Computed values

| compound | space group | case | method | remark | ²⁹Si isotropic hyperfine coupling constant [MHz] | anisotropic ²⁹Si hyperfine constant b (A∥ = a + 2b) [MHz] |
|---|---|---|---|---|---|---|
| diamond cubic Si | Fd-3m | vacancy of Si next to interstitial F, charge 0, spin 1/2, about Cs symmetry, nucleus: Si with 4 Si at 2.35 to 2.36 Å, 3.72 Å from the atom with the most spin | PBEsol on HSE06 geometries | the isotropic part lacks core polarization | -29.1 | -3.83 |
| 4H-silicon carbide | - | defect pair of the carbon self-interstitial and a nitrogen interstitial defect, 4H polytype, charge 0, spin 1/2, about C1 symmetry, nucleus: Si with 4 C at 1.85 to 1.90 Å, 2.76 Å from the atom with the most spin | hybrid DFT (HSE06) | this charge is never the stable one; the isotropic part lacks core polarization | -113 | -7.50 |
| alpha-quartz SiO2 | P3221 | Os on Si's site, charge +1, spin 1/2, about C2 symmetry, nucleus: Si with 4 O at 1.60 to 1.62 Å, 5.56 Å from the atom with the most spin, mean of 2 alike | PBEsol on HSE06 geometries | the isotropic part lacks core polarization | -0.46 | -0.12 |
| β-Si3N4 | P63/m | interstitial C, charge 0, spin 1, about Cs symmetry, nucleus: Si with 4 N at 1.72 to 1.74 Å, 3.3 Å from the atom with the most spin, mean of 2 alike | hybrid DFT (HSE06) | the isotropic part lacks core polarization | -3.08 | -0.47 |